Simulation summary

* amorphous In-Zn oxide (In:Zn = 1:5), Zn atom (bonded to 4 O; 3.28 Å from the defect) at an O vacancy holding two H (charge +2; as one H on metal and a hydroxyl; the missing O was bonded to 2 In and 2 Zn; nearest metals Zn at 1.9 Å, Zn at 1.9 Å, In at 2.6 Å, In at 2.9 Å and Zn at 3.3 Å): HSE06 on r²SCAN geometries (remark: such values missed their lab check; a learned potential made the glass) quadrupole coupling C_Q of ⁶⁷Zn 15.0 MHz